formula & case & theory & remark & result \\
\hline
SiO2(101) (α-cristobalite, single SiOH: 4.9 nm⁻²) & surface O atom (bonded to Si, and to Ta of the adsorbate; 0.3 Å below the adsorbate-free surface's top heavy atom) beside the adsorbed product of the step O-TaCl4* + NH3 → O-TaCl3(NH2)* + HCl (earlier: TaCl5 binds at O-H and loses Cl as HCl), coverage 0.61 per nm² & PBEsol ΔSCF on r²SCAN+rVV10 geometries & its lab check passed, but had no case like this; the product may have lower forms & core-level O 1s binding energy (from the vacuum level of the adsorbate-free surface, calibrated to one measured line) 537.50 eV; core-level O 1s binding-energy shift (relative to the substrate's own line) -0.44 eV \\
splitting of surface-bound AlH(CH3)2 into surface-bound Al(CH3)2 and H on the Al/Ni-terminated (110) face of NiAl already carrying 22.4 adsorbed nickel atoms per square nanometer & 0.94 nm² cell & harmonic transition-state theory on rev-vdW-DF2 & this method missed its lab check on clean surfaces' barriers; the surface itself rearranges; the program warned about an electronic state; the layer rearranges into a higher form than its reference, and a lower one may exist; an adsorbed state may be short-lived; it may split as it lands & log10 of the forward rate constant in s⁻¹ (200 °C) 12.4; log10 of the forward rate constant in s⁻¹ (300 °C) 12.6; log10 of the forward rate constant in s⁻¹ (400 °C) 12.6 \\